First-principles data

Calculations on interstitial-type H defect near the boundary of non-crystalline SiO2 on non-crystalline InGaZnO4 (amorphous SiO2 layer, 0.6 Å away from interface 2, bonded to 1 oxygen when the charge is +1, and to 1 indium and 1 zinc when it is -1) with TASK (remark: one site in one model; one charge is only metastable; includes a wider rearrangement of the stack; its depth differs with its charge; the same calculation in HSE06 missed its lab check) yield a transition level above valence band of amorphous InGaZnO4 (+1/-1) of 2.68 eV.
Calculations on V_O with added N near the a-Al2O3/a-InGaZnO4 interface (1.2 Å into the a-Al2O3 from interface 1) with HISS (remark: one site in one model; a metastable level in HSE06; includes a wider rearrangement of the stack; an unsure charge correction; the same calculation in HSE06 missed its lab check) yield a transition level above valence band of amorphous InGaZnO4 (+4/+3) of 1.87 eV.